compound & system & method & remark & a$_{iso}$(²⁷Al) [MHz] & axial part b of the aluminum-27 hyperfine interaction (A∥ = A$_{iso}$ + 2b) [MHz] \\
\hline
2H-AlN & aluminum-site gold, charge +2, spin 1, about C3v symmetry, nucleus: Al with 4 N at 1.87 to 1.96 Å, 3.11 Å from the atom with the most spin, mean of 3 alike & PBEsol on HSE06 geometries & the isotropic part lacks core polarization & 1.52 & 0.49 \\
theta-Al$_{2}$O$_{3}$ & pair made of aluminum-site magnesium and oxygen-site fluorine, charge -1, spin 1/2, on the O site with 3 Al at a mean 1.83 Å and the Al site with 6 O at a mean 1.93 Å, about C1 symmetry, nucleus: Al with 3 O at 1.77 to 1.80 Å and 1 F at 1.89 Å, with the most spin & hybrid DFT (HSE06) & this charge is never the stable one; the isotropic part lacks core polarization & 609 & 26.5 \\